Computed values

Compound	Space group	Functional	Stiffness matrix element C44 [GPa]	max. atomic spin moment m$_{s}$ [μ_B]	Polycrystalline Poisson's ratio ν (Hill average)	Longitudinal acoustic velocity (polycrystalline average) [km s⁻¹]	Aggregate shear-wave velocity V$_{S}$ [km s⁻¹]	Elastic Debye temperature θ$_{D}$ [K]
CrAlF6	R-3	DFT (PBEsol)	71.97	2.502	0.040	5.497	3.806	547.7